DFT results

## low-cristobalite SiO2(101) with surface fluorine at an areal density of 4.9 nm⁻², O atom (bonded to C and Al, and to Si of the surface) of intact adsorbed AlMe2(OiPr), areal coverage of 0.61 per square nanometer
r2SCAN on r2SCAN+rVV10 geometries results
initial-state Bader charge of O (no core hole): -1.44 e
final-state partial charge on O from Bader analysis, including the charge of the core hole: -0.84 e
Bader electron gain ΔN of the adsorbate in response to core ionization (overestimates the transferred charge): 0.14

## monoclinic HfO2 (P21/c), C on O's site next to W on Hf's site, charge 0, on the O site with 3 Hf at 2.04 to 2.14 Å
DFT (r2SCAN) results
mean net Bader charge of 2 oxygen atoms located 3.6 Å from the center of the defect (algebraically higher of 2 site types there): -1.29 e

## monoclinic ZrO2 (P21/c), Ta on Zr's site next to Y on Zr's site, charge 0
DFT (r2SCAN) results
net Bader charge of one oxygen atom located 3.0 Å from the center of the defect, for the lower-valued of 2 kinds of site there: -1.37 e
O QTAIM charge (single atom, 3.0 Å from the defect centre, higher-valued of 2 site types there): -1.28 e
Q_O (Bader, single atom at r = 3.4 Å from the defect centre): -1.37 e
average net Bader charge of 2 oxygen atoms at a distance of 3.8 Å from the defect centre: -1.35 e
Q_O (Bader, single atom at r = 4.0 Å from the defect centre): -1.33 e
Q_O (Bader, single atom at r = 4.2 Å from the defect centre): -1.36 e